Q: What does r²SCAN give for an O atom (bonded to 2 In and 1 Zn; 2.77 Å from the defect) at an O vacancy holding two H (charge 0; as two H on metals; the missing O was bonded to 2 In and 1 Ga; nearest metals Ga at 1.7 Å, In at 2.0 Å, In at 2.4 Å, Ga at 3.3 Å and Zn at 3.8 Å) in low-density a-InGaZnO4 model with ρ = 4.75 g·cm⁻³ (remark: such values missed their lab check; a learned potential made the glass)?
A: The C_Q (e²qQ/h) of ¹⁷O is 4.56 MHz and the EFG asymmetry parameter η is 0.17.

Task: estimate the r²SCAN result for an O atom (bonded to 1 In, 1 Ga and 1 Zn at 1.80 to 2.11 Å) (the lower in coupling of 2 such) in amorphous mixed oxide of indium, gallium and zinc in the atomic proportions 3:2:1 (no defects, quench #2) (remark: such values missed their lab check; a learned potential made the glass).
Answer: C_Q (e²qQ/h) of ¹⁷O -3.60 MHz and EFG asymmetry parameter η 0.57

Task: estimate the LAK on r²SCAN geometries result for an O atom (bonded to 4 In; 3.11 Å from the defect) at interstitial H (charge +1; as a hydroxyl; nearest metals Zn at 2.4 Å, In at 2.6 Å, Ga at 2.6 Å, In at 2.8 Å and In at 3.1 Å) in amorphous In-Ga-Zn oxide (In:Ga:Zn = 5:1:3) (remark: such values missed their lab check; a learned potential made the glass).
Answer: C_Q (e²qQ/h) of ¹⁷O -2.72 MHz

Q: What does r²SCAN with semicore states give for an O atom (bonded to 2 In, 1 Ga and 1 Zn at 1.90 to 2.28 Å) in amorphous In-Ga-Zn oxide (In:Ga:Zn = 2:1:1) (defect-free, quenched sample 3) (remark: such values missed their lab check; a learned potential made the glass)?
A: The C_Q (e²qQ/h) of ¹⁷O is 1.78 MHz.